With r²SCAN, we obtain for W-site Lu in WAlO₄ (No. 65) (25% Lu) a density of states within about 0.4 eV of the Fermi energy of 0.124 states/eV per atom.
With PBEsol, we obtain for a neutral Co-on-Sc antisite in ScHfIrCo (F-43m) (32-atom cell) a density of states within about 0.4 eV of the Fermi energy of 0.661 states/eV per atom, a spin polarisation in the vicinity of the Fermi level of -8.91 %, a total spin magnetic moment of the cell of 8.661 Bohr magnetons and a highest spin moment of any atom of 1.728 Bohr magnetons.
With r²SCAN, we obtain for ScZrGe4 (Amm2) a density of states within about 0.2 eV of the Fermi energy of 0.281 states/eV per atom.
With LDA, we obtain for ZrPdSb(001) (No. 62) (15.8 Å film) a calculated electronic band gap of 0.00 eV.
With SevenNet-0 (machine-learned potential), we obtain for Ta₂Nb₃Ru (No. 65) a bulk elastic modulus of 199 GPa.
With optPBE-vdW, we obtain for Be3ZnTe2S2 (Cmm2) a polycrystalline P-wave velocity of 5.253 km/s, a polycrystalline shear wave velocity of 3.065 km/s and a θD^el of 371.9 K.
Calculations on the (100) surface of Rb2HOCl (P21/m) (12.5 Å film) with sX-LDA yield an EA of 1.10 eV.
With MACE-MPA-0 (machine-learned potential), we obtain for neutral antisite Ca on the Mg sublattice in CaMg₂Zn₉ (No. 12) (36-atom cell, from the pure elements) a defect formation energy of -0.34 eV.
Calculations on Pt-site Be in fct CoPt (1 in 16) with r²SCAN yield a density of states within about 0.4 eV of the Fermi energy of 0.802 states/eV per atom, a spin polarisation in the vicinity of the Fermi level of -64.57 %, a total spin magnetic moment of the cell of 38.48 Bohr magnetons and a highest spin moment of any atom of 2.179 Bohr magnetons.
Calculations on the (110) surface of CoCr2Se4 (C2/m) (10.2 Å film) with HSE06 (remark: doubtful: it includes the strain energy of another functional's geometry) yield a γ_surf of 0.69 J/m².
With HSE06, we obtain for a neutral interstitial H atom in Sc₃N₂ (No. 164) (35-atom cell) a density of states within about 0.4 eV of the Fermi energy of 0.330 states/eV per atom.
With HSE06, we obtain for Ge-site In in ordered RuGe₀.₂₅Si₀.₇₅ (No. 123) (1 in 4) (remark: doubtful) a substitution energy of 1.08 eV.